isolated Au adatom at the A-type step (square microfacet) of Ir(111) by r2SCAN+rVV10 => ΔE(terrace → step foot) -0.873 eV